First-principles data

compound; symmetry; system; method; result
CdO3Sn; R3m; -; r2SCAN; mean atomic volume 13 Å³/atom
AuCdLu6; Pm-3; at 2 GPa; PET-OMat-S (machine-learned potential); mean atomic volume 25 Å³/atom
HfSb2SrTe2; P4mm; -; PBE; mean atomic volume 29 Å³/atom
ordered Sn0.5Ge0.5C7; P-4m2; -; GFN1-xTB (tight binding); bulk modulus B_0 370 GPa